Computed values

Crystal & Case & Functional & Remark & Initial-state O 1s core-level binding energy shift relative to the O average in the defect-free film [eV] & Initial-state O 1s core-level binding energy shift relative to the same atom in the defect-free structure [eV] \\
\hline
InGaZnO4 (amorphous) & O atom (bonded to 2 In, 1 Ga and 1 Zn; 3.22 Å from the defect) at interstitial H (charge -1; as H on metal; nearest metals Zn at 1.6 Å, Ga at 1.8 Å, Ga at 2.7 Å, In at 3.1 Å and Ga at 3.3 Å) & DFT-r2SCAN & not checked against measurements; a learned potential made the glass; usually not the lowest form at this charge; without the cell's charged background, about 0.2 eV higher per unit of positive charge; with the core hole its sign may differ & 0.16 & -0.09 \\